[DFT (PBE)] AuPt [P4/mmm, no. 123], (110) facet, slab thickness = 11.9 Å (remark: doubtful: it includes the strain energy of another functional's geometry): surface energy σ = 1.29 J m⁻²
[MACE-MPA-0 (machine-learned potential)] B1 InN, (110) facet, slab thickness = 6.6 Å: surface energy σ = 1.51 J m⁻²
[DFT (PBE)] CdZnO2 [R3m, no. 160], (11-20) facet, slab thickness = 3.4 Å: surface energy σ = 0.51 J m⁻²
[DFT (r2SCAN)] Pb3SSeTe [P3m1, no. 156], (11-20) facet, slab thickness = 6.6 Å (remark: doubtful: it includes the strain energy of another functional's geometry): surface energy σ = 0.46 J m⁻²
[DFT (r2SCAN)] Cu3Sn [P63/mmc, no. 194], (0001) facet, slab thickness = 4.3 Å: surface energy σ = 1.03 J m⁻²
[DFT-LDA] PtNi3 [C2/m, no. 12], (100) facet, slab thickness = 8.5 Å (remark: doubtful: it includes the strain energy of another functional's geometry): surface energy σ = 2.67 J m⁻²
[DFT-LDA] FeB-type TiSi, (001) facet, slab thickness = 7.4 Å (remark: doubtful: it includes the strain energy of another functional's geometry): surface energy σ = 2.93 J m⁻²
[MEAM (force field)] Si3C [Pmn21, no. 31], (100) facet, slab thickness = 5.0 Å: surface energy σ = 2.15 J m⁻²
[DFT (PBEsol)] PdSeS [Pca21, no. 29], (100) facet, slab thickness = 11.5 Å: surface energy σ = 0.63 J m⁻²
[PET-OMAD-S+D3(BJ) (machine-learned potential)] zinc-blende MgTe, (110) facet, slab thickness = 6.9 Å: surface energy σ = 0.56 J m⁻²
[DFT (PBEsol)] HfTa2NbC4 [C2/m], (010) surface, 7.9 Å film: surface energy σ = 3.64 J m⁻²
[PET-MAD-S 1.6 (machine-learned potential)] SnGeSTe [R3m], (11-20) surface, 8.3 Å film: surface energy σ = 0.27 J m⁻²